Simulation summary

DFT-r2SCAN gives La4CoGa12 (space group Im-3m, No. 229) a number of 4s electrons per gallium atom in filled states of 1.1, a centroid of the occupied Ga 4s PDOS (EF = 0) of -5.79 eV, a number of 4p electrons per gallium atom in filled states of 1.9 and a centroid of the occupied Ga 4p PDOS (EF = 0) of -2.85 eV.

DFT-r2SCAN predicts that Ta2NiZn3 (space group P63/mmc) has a number of 5d electrons per tantalum atom in filled states of 4.4, a centroid of the occupied Ta 5d PDOS (EF = 0) of -1.89 eV, a number of 3d electrons per nickel atom in filled states of 8.9, a centroid of the occupied Ni 3d PDOS (EF = 0) of -2.14 eV, a number of 3d electrons per zinc atom in filled states of 9.9 and a centroid of the occupied Zn 3d PDOS (EF = 0) of -7.48 eV.

DFT-r2SCAN predicts that DyNi4Si (space group Cmmm) has a number of 5d electrons per dysprosium atom in filled states of 2.3, a centroid of the occupied Dy 5d PDOS (EF = 0) of -2.98 eV, a number of 3d electrons per nickel atom in filled states of 8.9, a centroid of the occupied Ni 3d PDOS (EF = 0) of -2.07 eV, a number of 3p electrons per silicon atom in filled states of 3.1 and a centroid of the occupied Si 3p PDOS (EF = 0) of -4.42 eV.

DFT-r2SCAN predicts that NbCrAlC (space group P63mc, No. 186) has a number of 2p electrons per carbon atom in filled states of 3.2 and a centroid of the occupied C 2p PDOS (EF = 0) of -4.53 eV.

DFT-r2SCAN predicts that YPtGa6 (space group P4/mmm, No. 123) has a number of 4p electrons per gallium atom in filled states of 2.1 and a centroid of the occupied Ga 4p PDOS (EF = 0) of -4.10 eV.

DFT-r2SCAN predicts that LiBa3TaO6 (space group R-3c, No. 167) has a number of 5p electrons per barium atom in filled states of 5.9, a mean energy of the filled barium 5p states measured from the valence band edge of -10.54 eV, a number of 5d electrons per tantalum atom in filled states of 2.4, a mean energy of the filled tantalum 5d states measured from the valence band edge of -2.88 eV, a number of 2p electrons per oxygen atom in filled states of 5.2 and a mean energy of the filled oxygen 2p states measured from the valence band edge of -1.42 eV.

DFT-r2SCAN gives K2Ce(NO3)6 (space group P21/c, No. 14) a number of 3p electrons per potassium atom in filled states of 6.0, a mean energy of the filled potassium 3p states measured from the valence band edge of -10.88 eV, a number of 5d electrons per cerium atom in filled states of 1.4, a mean energy of the filled cerium 5d states measured from the valence band edge of -3.80 eV, a number of 4f electrons per cerium atom in filled states of 0.9 and a mean energy of the filled cerium 4f states measured from the valence band edge of -0.67 eV.

r2SCAN+U predicts that BaCo2(PO4)2 (space group R-3, No. 148) has a number of 2p electrons per oxygen atom in filled states of 5.1 and a mean energy of the filled oxygen 2p states measured from the valence band edge of -3.78 eV.

r2SCAN+rVV10 predicts that CeHg2I8 (space group C2/m, No. 12) has a number of 5d electrons per cerium atom in filled states of 2.1, a number of 4f electrons per cerium atom in filled states of 1.1, a mean energy of the filled cerium 4f states measured from the valence band edge of -1.00 eV, a number of 5d electrons per mercury atom in filled states of 10, a mean energy of the filled mercury 5d states measured from the valence band edge of -6.38 eV and a number of 5p electrons per iodine atom in filled states of 5.3.

r2SCAN+rVV10 predicts that Cm(NO3)(SO4)·3H2O (space group P21/m, No. 11) has a Cm 5f PDOS per atom integrated over occupied states of 7.1, a centre of the filled Cm 5f band with respect to the valence band maximum of -0.42 eV, a number of 3p electrons per sulfur atom in filled states of 1.2, a mean energy of the filled sulfur 3p states measured from the valence band edge of -6.34 eV, a number of 2p electrons per oxygen atom in filled states of 4.8 and a mean energy of the filled oxygen 2p states measured from the valence band edge of -3.50 eV.

DFT-r2SCAN predicts that Nb2NiGa3 (space group P63/mmc, No. 194) has a number of 4d electrons per niobium atom in filled states of 4.3, a centroid of the occupied Nb 4d PDOS (EF = 0) of -2.01 eV, a number of 3d electrons per nickel atom in filled states of 8.8, a centroid of the occupied Ni 3d PDOS (EF = 0) of -2.10 eV, a number of 4s electrons per gallium atom in filled states of 0.9 and a centroid of the occupied Ga 4s PDOS (EF = 0) of -7.66 eV.

DFT-r2SCAN gives Ba3Pt4Sn4 (space group Immm) a number of 5p electrons per barium atom in filled states of 6.0, a centroid of the occupied Ba 5p PDOS (EF = 0) of -13.57 eV, a number of 5d electrons per platinum atom in filled states of 9.2, a centroid of the occupied Pt 5d PDOS (EF = 0) of -3.00 eV, a number of 5s electrons per tin atom in filled states of 1.6 and a centroid of the occupied Sn 5s PDOS (EF = 0) of -7.49 eV.